We ran DFT-r2SCAN on a Zn atom (neighbours O at 1.85, 1.90 and 2.00 Å; nearest metal Zn at 3.00 Å; 2.04 Å from the defect) at an O vacancy (charge +2; the missing O was bonded to 1 Ga and 2 Zn; nearest metals Zn at 2.0 Å, Zn at 2.0 Å, Ga at 2.6 Å, Ga at 2.9 Å and In at 3.7 Å) in non-crystalline InGaZnO$_4$ (remark: not checked against measurements; a learned potential made the glass; includes a lasting rearrangement of the glass; without the cell's charged background, about 0.2 eV higher per unit of positive charge; with the core hole its sign may differ) and found that its initial-state Zn 1s binding-energy shift (relative to its element's mean in the defect-free film) is 1.02 eV and its initial-state Zn 1s binding-energy shift (relative to the same atom without the defect) is 1.08 eV. When tetragonal Cu$_2$LuSi$_2$ (space group I4/mmm, #139) (r2SCAN structure) is calculated with PBEsol + Boltzmann transport with a constant mean free path (remark: the same calculation in r2SCAN missed its lab check), the ordinary weak-field Hall coefficient at 295 K (negative if electron-like) (field along a) is 3.90 ×10⁻¹⁰ m³/C, the ordinary weak-field Hall coefficient at 295 K (negative if electron-like) (field along c) is 2.23 ×10⁻¹⁰ m³/C and the ordinary weak-field Hall coefficient at 295 K (negative if electron-like) (averaged over directions) is 3.34 ×10⁻¹⁰ m³/C. When the gas-phase reaction NbF5(NMe3) → NbF5 + NMe3 is calculated with a collision-limit estimate on ωB97M-V//PBE0-D3(BJ) (remark: not checked against measurements), the log10 of an upper bound on the high-pressure rate constant in s⁻¹ (200 °C) is 4.1, the log10 of an upper bound on the high-pressure rate constant in s⁻¹ (300 °C) is 6.5 and the log10 of an upper bound on the high-pressure rate constant in s⁻¹ (400 °C) is 8.2. When an N atom (bonded to 2 C and Zr; one of 4 alike) of gaseous tetrakis(dimethylamido)zirconium (Zr(NMe2)4) (isolated molecule) is calculated with RPBE ΔSCF on r2SCAN+rVV10 geometries (remark: its lab check passed, but lacked some of these elements), the core-level N 1s binding energy (from the vacuum level, calibrated to one measured line) is 402.79 eV and the core-level N 1s binding-energy shift (relative to N bonded to 3 H in gaseous NH3) is -2.73 eV. When O on C's site next to O on C's site in 4H-SiC (space group P63mc) (4H polytype, charge +1, spin 1/2, on the hexagonal site of C and the hexagonal site of C, about C1 symmetry, nucleus: O with 2 Si at 1.68 to 1.71 Å, part of the defect, 2.32 Å from the atom with the most spin) is calculated with DD-PBE0 on HSE06 geometries (remark: this charge is never the stable one; the sign means little, as η is near 1), the quadrupole coupling eQVzz/h of ¹⁷O is 4.72 MHz. When the reaction WHCp2* → WCp2* + H* on W(110) is calculated with harmonic transition-state theory on RPBE//rev-vdW-DF2, the log10 of the forward rate constant in s⁻¹ (200 °C) is 11.0, the log10 of the forward rate constant in s⁻¹ (300 °C) is 11.3, the log10 of the forward rate constant in s⁻¹ (400 °C) is 11.6 and the log10 of the backward rate constant in s⁻¹ (300 °C, per site at unit coverages) is 9.9. When the first intermediate in the aqueous cleavage of the Si-Si bond of SiF-Si under the dimer of a nine-atom cage cut from Si(100) and capped with H (a cluster model of silicon) by F⁻ (3 further explicit waters, etchant at 1 mol/L, associative path; at this point: adduct) is calculated with ωB97M-V/SMD//B3LYP-D4, the Si-Si Wiberg bond order (bond to the leaving group) is 0.81, the intrinsic atomic orbital charge on the central Si is 0.84 e and the intrinsic atomic orbital charge on the leaving Si is 0.07 e. When the process e⁻ + SeH(SH) → SeH⁻ + SH (DEA, gas phase) is calculated with r2SCAN-D4//ωB97X-D3(BJ) (remark: not checked against measurements), the thermochemical threshold energy at 0 K is 0.22 eV. We ran LAK on r2SCAN geometries on an O atom (bonded to 4 Zn at 1.92 to 2.09 Å) in amorphous In-Zn mixed oxide with a molar In-to-Zn ratio of 1:5 (defect-free, quenched sample 1) (remark: such values missed their lab check; a learned potential made the glass; the sign means little, as η is near 1) and found that its quadrupole coupling C_Q of ¹⁷O is 1.51 MHz. We ran ωB97M-V//ωB97X-D3(BJ) on the gas-phase dissociative electron attachment e⁻ + BH2(OSiMe3) → BH(OSiMe3) + H⁻ (remark: not checked against measurements) and found that its thermochemical threshold energy at 0 K is 3.62 eV. We ran ωB97X-D3(BJ) on the gas-phase ligand-exchange reaction Al(CH$_3$)$_2$Cl + AlH(CH$_3$)$_2$ → AlH(CH$_3$)Cl + Al(CH$_3$)$_3$ and found that its Al-C distance (reacting bond in the first reactant) is 1.94 Å, its Al-C Mayer bond order (reacting bond in the first reactant) is 1.10, its Hirshfeld charge on the Al in the first reactant is 0.58 e, its Al-H distance (reacting bond in the second reactant) is 1.59 Å, its Al-H Mayer bond order (reacting bond in the second reactant) is 0.94 and its Hirshfeld charge on the Al in the second reactant is 0.55 e. When SiHCl3 adsorbed on bare NiSi(010), in the setting Pnma, whose b is the shortest axis (coverage 0.89 per nm², intact) is calculated with r2SCAN+rVV10 (remark: not checked against measurements; the thin slab distorts; the surface is metastable, as it has a lower form; at best metastable, as a reacted form is lower in r2SCAN+rVV10), the adsorption energy (negative if bound) is -1.48 eV.